Computed values

At the DFT (PBE) level, modified-fluorite RuO2 (remark: doubtful: it includes the strain energy of another functional's geometry) shows an energy relative to the rutile phase of 75.08 meV per atom. At the DFT (LDA) level, fluorite TiO2 (remark: doubtful: it includes the strain energy of another functional's geometry) shows an energy relative to the rutile phase of 210.8 meV per atom. At the DFT (LDA) level, cotunnite-type MgH2 (remark: doubtful: it includes the strain energy of another functional's geometry) shows an energy relative to the rutile phase of 48.09 meV per atom. At the SevenNet-l3i5 (machine-learned potential) level, cubic MgF2 (space group Pa-3, No. 205) shows an energy relative to the rutile phase of 67.89 meV per atom. According to DFT (PBEsol), high quartz (SiO2) has an energy relative to the rutile phase of -53.66 meV per atom. At the DFT (r2SCAN) level, tetragonal HfO2 (space group I41/amd, No. 141) shows an energy relative to the rutile phase of 366.5 meV per atom. According to rSCAN, fluorite-type GeO2 (remark: doubtful: it includes the strain energy of another functional's geometry) has an energy relative to the rutile phase of 782.8 meV per atom. At the DFT (LDA) level, tetragonal RhO2 (space group I41/amd, No. 141) (remark: doubtful: it includes the strain energy of another functional's geometry) shows an energy relative to the rutile phase of 257.0 meV per atom. According to SevenNet-l3i5 (machine-learned potential), cubic PtO2 (space group Fm-3m, No. 225) has an energy relative to the rutile phase of 377.3 meV per atom. According to MACE-MPA-0 (machine-learned potential), trigonal SnO2 (space group P3221, No. 154) has an energy relative to the rutile phase of 341.0 meV per atom.